Calculated properties

## La3Rh2In3 (space group C2/m)
r2SCAN meta-GGA results
mean Bader charge on lanthanum atoms: 1.31 e
mean Bader charge on rhodium atoms: -1.17 e
mean Bader charge on indium atoms: -0.53 e

## triclinic C24H24Cl2N8O4Pt (space group P-1)
r2SCAN+rVV10 results
mean Bader charge on platinum atoms: 0.84 e
mean Bader charge on carbon atoms: 0.42 e
mean Bader charge on oxygen atoms: -1.24 e
mean Bader charge on nitrogen atoms: -1.31 e
mean Bader charge on hydrogen atoms: 0.25 e
mean Bader charge on chlorine atoms: -0.78 e

## rhombohedral Ir3Mg2Si (space group R-3m)
r2SCAN meta-GGA results
mean Bader charge on magnesium atoms: 1.65 e
mean Bader charge on iridium atoms: -1.46 e
mean Bader charge on silicon atoms: 1.07 e

## monoclinic Ga5Pd2Sc4 (space group P2/m)
r2SCAN meta-GGA results
mean Bader charge on scandium atoms: 1.52 e
mean Bader charge on palladium atoms: -1.31 e
mean Bader charge on gallium atoms: -0.69 e

## monoclinic Fe2IrO9Sr3 (space group C2/m)
r2SCAN+U results
mean Bader charge on strontium atoms: 1.63 e
mean Bader charge on iron atoms: 1.91 e
mean Bader charge on iridium atoms: 2.24 e
mean Bader charge on oxygen atoms: -1.22 e

## HfNb2Sn (space group P4/mmm)
r2SCAN meta-GGA results
mean Bader charge on hafnium atoms: 0.97 e
mean Bader charge on niobium atoms: 0.10 e
mean Bader charge on tin atoms: -1.16 e

## rhombohedral Ir2La6PtRu (space group R3)
r2SCAN meta-GGA results
mean Bader charge on lanthanum atoms: 1.22 e
mean Bader charge on ruthenium atoms: -1.75 e
mean Bader charge on iridium atoms: -1.93 e
mean Bader charge on platinum atoms: -1.72 e

## cubic AcAg3O12Sc4 (space group Im-3)
r2SCAN meta-GGA results
mean Bader charge on silver atoms: 1.19 e
mean Bader charge on scandium atoms: 2.11 e
mean Bader charge on actinium atoms: 2.26 e
mean Bader charge on oxygen atoms: -1.19 e

## tetragonal CuPd14Ta (space group P4/mmm)
r2SCAN meta-GGA results
mean Bader charge on tantalum atoms: 1.69 e
mean Bader charge on palladium atoms: -0.14 e
mean Bader charge on copper atoms: 0.32 e

## monoclinic C17H18O5 (space group C2)
r2SCAN+rVV10 results
mean Bader charge on carbon atoms: 0.29 e
mean Bader charge on hydrogen atoms: 0.05 e
mean Bader charge on oxygen atoms: -1.14 e

## orthorhombic Au6Pd5Zn (space group Cmmm)
r2SCAN meta-GGA results
mean Bader charge on palladium atoms: 0.03 e
mean Bader charge on gold atoms: -0.14 e
mean Bader charge on zinc atoms: 0.71 e

## orthorhombic AuCsHgSe2 (space group Cmme)
r2SCAN+rVV10 results
mean Bader charge on cesium atoms: 0.82 e
mean Bader charge on mercury atoms: 0.38 e
mean Bader charge on gold atoms: -0.08 e
mean Bader charge on selenium atoms: -0.56 e

## hcp H3Y (space group P6_3cm)
r2SCAN meta-GGA results
mean Bader charge on yttrium atoms: 1.97 e
mean Bader charge on hydrogen atoms: -0.66 e

## triclinic C6H20CuNiO16 (space group P-1)
r2SCAN+U+rVV10 results
mean Bader charge on copper atoms: 1.30 e
mean Bader charge on nickel atoms: 1.42 e
mean Bader charge on hydrogen atoms: 0.53 e
mean Bader charge on carbon atoms: 1.13 e
mean Bader charge on oxygen atoms: -1.26 e

## tetragonal Cu2GaInPd2Ti2 (space group P-4m2)
r2SCAN meta-GGA results
mean Bader charge on titanium atoms: 1.42 e
mean Bader charge on palladium atoms: -1.14 e
mean Bader charge on copper atoms: -0.43 e
mean Bader charge on indium atoms: 0.13 e
mean Bader charge on gallium atoms: 0.15 e

## K3Tb2DyO6 (space group C2/m)
r2SCAN meta-GGA results
mean Bader charge on potassium atoms: 0.81 e
mean Bader charge on terbium atoms: 2.11 e
mean Bader charge on dysprosium atoms: 2.11 e
mean Bader charge on oxygen atoms: -1.46 e